According to rev-vdW-DF2, the surface reaction SiCl₂N(CH₃)₂_ads → N(CH₃)₂_ads + SiCl₂_ads on NbSi₂(101̄2), Si termination (remark: this method missed its lab check) has an activation energy from the adsorbed reactant of 0.60 eV.
According to RPBE//rev-vdW-DF2, the elementary step AlClI₃* → AlI₃* + Cl* on the Al-terminated (110) surface of γ-TiAl (remark: a bond is so stretched that an adsorbate may be little more than its pieces; the saddle has no imaginary mode on a rigid slab; a reactant or product has no intact minimum; further bonds break past the saddle) has an activation energy from the adsorbed reactant of 0.01 eV.
According to rev-vdW-DF2, dissociation of adsorbed NH₂ into adsorbed NH and an adsorbed H atom on Ni-terminated δ-Ni₂Si(100) (axes b < a < c) (remark: this method missed its lab check) has an activation energy from the adsorbed reactant of 1.53 eV.
According to r2SCAN+rVV10//rev-vdW-DF2, the elementary step CH₂C(O)CHC(CH₂)O* → CH₂C(O)CHC(CH)O* + H* on N-covered Rh(111) with 4.0 preadsorbed N atoms per nm² (simulation cell of 1.01 nm² in the surface plane) (remark: the same calculation in rev-vdW-DF2 missed its lab check on clean surfaces' barriers; the slab's lower magnetic state isn't used) has an activation energy from the adsorbed reactant of 1.38 eV, a reverse Ea relative to isolated adsorbed products of 0.40 eV and a transition-state energy relative to that on the clean surface, both referenced to the gas phase of 0.44 eV.
According to optB88-vdW//rev-vdW-DF2, the reaction SiHF3* → SiHF2* + F* on Si-terminated tetragonal MoSi2(112) (remark: the same calculation in rev-vdW-DF2 missed its lab check) has an activation energy from the adsorbed reactant of 0.84 eV and an energy of the activated complex relative to the reactant in the gas phase of 0.55 eV.
According to r2SCAN+rVV10//rev-vdW-DF2, the reaction (MeCp)* → cyclo[C(CH2)CHCHCHCH]* + H* on Ir(111) (remark: the same calculation in rev-vdW-DF2 missed its lab check) has an activation energy from the adsorbed reactant of 0.43 eV.
According to RPBE//rev-vdW-DF2, CH₃C(O)O(a) → CH₂C(O)O(a) + H(a) on the Cu(111) facet has an activation energy from the adsorbed reactant of 2.29 eV.
According to optB88-vdW//rev-vdW-DF2, the reaction CH2N* → HCN* + H* on Ru(10-11) (remark: the same calculation in rev-vdW-DF2 missed its lab check) has an activation energy from the adsorbed reactant of 0.50 eV.
At the RPBE//rev-vdW-DF2 level, the reaction HN(CH3)2* → N(CH3)2* + H* on Mo(111) shows an activation energy from the adsorbed reactant of 0.82 eV and an energy of the activated complex relative to the reactant in the gas phase of 0.21 eV.
At the rev-vdW-DF2 level, CH₃N(CH₃)CH₂CHN(CH₂)CH₃(ads) → CH₃N(CH₃)CH₂CHN(CH₂)CH₂(ads) + H(ads) on Si-terminated NiSi₂(111) (remark: this method missed its lab check; the barrier may be too low, as DFT didn't follow the whole path) shows an activation energy from the adsorbed reactant of 0.85 eV.
According to r2SCAN+rVV10//rev-vdW-DF2, the transfer of one I atom from SiIN(C(CH₃)(NCH(CH₃)₂))(CH(CH₃)₂)* to the Si-terminated CoSi₂(111) surface, leaving SiN(C(CH₃)(NCH(CH₃)₂))(CH(CH₃)₂)* (remark: the same calculation in rev-vdW-DF2 missed its lab check) has an activation energy from the adsorbed reactant of 0.82 eV.
At the r2SCAN+rVV10//rev-vdW-DF2 level, the reaction CH3C* → CH2C* + H* on Si-terminated Mo5Si3(110) (remark: the same calculation in rev-vdW-DF2 missed its lab check) shows an activation energy from the adsorbed reactant of 0.52 eV.